DFT results

formula  method  result
Ir2Si (001) (Pnma) on Ba4Sb2O (001) (I4/mmm)  r²SCAN+rVV10  shortest distance across 2.72 Å; interface dipole 2.32 eV
CoPt (100) (P4/mmm) on lead titanate (100) (P4mm)  r²SCAN+rVV10  shortest distance across 1.93 Å; interface dipole 0.69 eV
Ni3Ge (100) (Pm-3m) on copper cadmium germanium selenide (001) (I-42m)  r²SCAN+rVV10  shortest distance across 2.30 Å; interface dipole 0.37 eV
YAg (110) (Pm-3m) on GST (0001) (P-3m1)  r²SCAN+rVV10  shortest distance across 2.76 Å; interface dipole -0.74 eV
Fm-3m TaC(100) on P2/c ScTaO4(010)  r²SCAN+rVV10  shortest distance across 2.18 Å; interface dipole 0.47 eV
vanadium aluminum carbide (0001) (P63/mmc) on barium hexafluorotitanate (11-20) (R-3m)  r²SCAN+rVV10  shortest distance across 1.95 Å; interface dipole 0.45 eV
hafnium tritelluride (001) (P21/m) on hafnium disulfide (0001) (P-3m1)  r²SCAN+rVV10  shortest distance across 3.57 Å; interface dipole -0.27 eV
palladium (100) (Fm-3m) on Gd3NbO7 (010) (Cmcm)  r²SCAN+rVV10  shortest distance across 2.05 Å; interface dipole 0.37 eV
Pd3Sn (111) (Pm-3m) on alumina (0001) (R-3c)  r²SCAN+rVV10  shortest distance across 2.59 Å; interface dipole 0.34 eV
TiW (110) (Fd-3m) [bcc (110)] on Ca3PN (110) (Pm-3m)  r²SCAN+rVV10  shortest distance across 1.91 Å; interface dipole 3.67 eV
Pnma NiGe(101) on Pnma BaCl2(001)  r²SCAN+rVV10  shortest distance across 2.30 Å; interface dipole 1.46 eV
palladium ditelluride (0001) (P-3m1) on CaZn2P2 (0001) (P-3m1)  r²SCAN+rVV10  shortest distance across 2.72 Å; interface dipole 0.12 eV
yttrium tetraboride (100) (P4/mbm) on HfGeTe4 (010) (Cmc21)  r²SCAN+rVV10  shortest distance across 2.21 Å; interface dipole -0.51 eV
zinc telluride (110) (F-43m) on disilicon dinitride oxide (100) (Cmc21)  r²SCAN+rVV10  shortest distance across 1.83 Å
titanium trialuminide (001) (I4/mmm) on sodium bromide (100) (Fm-3m)  r²SCAN+rVV10  shortest distance across 3.22 Å; interface dipole 1.05 eV
MgCu2 (100) (Fd-3m) on zinc silicon arsenide (100) (I-42d)  r²SCAN+rVV10  shortest distance across 2.30 Å; interface dipole -0.39 eV